First-principles data

Al3GaP2As2 [No. 115], Al_{As}⁰ defect, supercell size: 32 atoms by DD-RSH-CAM (remark: doubtful) -> total spin moment ms of the cell 0.000 μB
NbW3S6Se2 [P-6m2], neutral S vacancy (site 1 of 3), 36-atom cell, from the pure elements by rVV10 -> formation enthalpy 3.46 eV
BaSbAs (010) surface [No. 11], t_film = 10.7 Å by DFT (r2SCAN) (remark: doubtful) -> DOS within ~0.2 eV of EF 0.487 states/eV per atom
Ga2CuBa8 (001) surface [No. 12], t_film = 15.0 Å by DFT (LDA) (remark: doubtful: it includes the strain energy of another functional's geometry) -> γ_surf 0.84 J/m^2
Fe4NbTi (10-10) surface [No. 164], t_film = 4.0 Å by DFT (PBEsol) (remark: doubtful) -> total magnetic moment per atom 1.06 μB/atom
Bi2MgTe4 [No. 166], 2D sheet, 1L by r2SCAN+rVV10 -> enthalpy of formation -0.43 eV atom⁻¹
ZnAu2Mn, film with its surfaces parallel to the (110) planes, ≈9 Å thick, Au → Ag substitution at the outermost Au sites by AM05 -> total magnetic moment per atom 1.03 μB/atom
AlLa5Mg4 (110) surface [No. 123], t_film = 8.2 Å by DFT (r2SCAN) -> mean nearest-neighbour (NN) spacing 3.305 Å, slab thickness d between the centres of the outermost atoms 5.630 Å, shortest interatomic distance 3.102 Å